MgCd8Zn7Te12Se4 in P1 | HSEsol | computed band gap with spin-orbit coupling 1.49 eV | density 5.67 g/cm³ | energy above competing phases 33 meV/atom
Ag16TiSi7S24 in P1 | r²SCANh | computed band gap with spin-orbit coupling 2.17 eV | density 4.38 g/cm³ | energy above competing phases 15 meV/atom
In7GaSb8 in P-4m2 | HSE06+D3 | computed band gap with spin-orbit coupling 0.36 eV | density 5.88 g/cm³ | energy above competing phases 6 meV/atom
Al₈Cd₁₆CuAg₇S₃₂ in I4̄2m | r²SCANh | computed band gap with spin-orbit coupling 2.05 eV | density 4.35 g/cm³ | energy above competing phases 4 meV/atom
BaCa7Ge16O40 in Cm | r²SCANh | computed band gap with spin-orbit coupling 4.43 eV | density 5.26 g/cm³ | energy above competing phases 30 meV/atom
Zn₁₆PbGe₈Si₇N₃₂ in P1 | r²SCANh | computed band gap with spin-orbit coupling 3.34 eV | density 5.86 g/cm³ | energy above competing phases 46 meV/atom
ZnCd₄Mg₁₁Te₁₆ in I4̄2m | HSEsol | computed band gap with spin-orbit coupling 2.33 eV | density 4.43 g/cm³ | energy above competing phases 5 meV/atom
WTa₁₆Cr₁₅O₈₈ in R3m | HSE06 | computed band gap with spin-orbit coupling 3.10 eV
ordered In₀.₁₂₅Ga₀.₈₇₅Sb in F4̄3m | HSE06+D3 | computed band gap with spin-orbit coupling 0.56 eV | density 5.78 g/cm³ | energy above competing phases 12 meV/atom
In₁₂BiSb₃O₂₈ in C2/m | HSE06 | computed band gap with spin-orbit coupling 2.07 eV | density 7.41 g/cm³ | energy above competing phases 87 meV/atom
Be₈Cd₁₅BaO₂₄ in P1 | r²SCANh | computed band gap with spin-orbit coupling 2.12 eV | density 6.48 g/cm³ | energy above competing phases 97 meV/atom
SnZn₂₄Hg₇Se₃₂ in Cm | HSEsol | computed band gap with spin-orbit coupling 0.92 eV | density 6.10 g/cm³ | energy above competing phases 27 meV/atom